compound & space group & system & method & remark & density of states within about 0.4 eV of the Fermi level [states/eV per atom] \\
\hline
Hf2CSi & Imm2 & Sn substituting for Si, 12.5% Sn & WC & - & 0.619 \\
SrPtAs & P6₃/mmc & (11-20)-oriented surface, t_film = 10.7 Å & r2SCAN & - & 0.556 \\
NbReSi & P31m & - & r2SCAN & - & 0.539 \\
WMo & Cmmm & - & PBE & doubtful & 0.566 \\
HfTiSi₂ & Pmn2₁ & As_Si center (next to 3 Hf, 2 Si and 4 Ti), 1 of 16 replaced & r2SCAN+SOC & - & 0.323 \\
Si₂CGe & P-4m2 & - & PBEsol & - & 0.199 \\
MgPb₂ & P-6m2 & Au_Mg center, 25% Au doping & PBEsol & doubtful & 0.432 \\
TiWO₅ & Pmn2₁ & F_O center (next to 1 Ti and 1 W), 5% F doping & optB88-vdW & - & 0.137 \\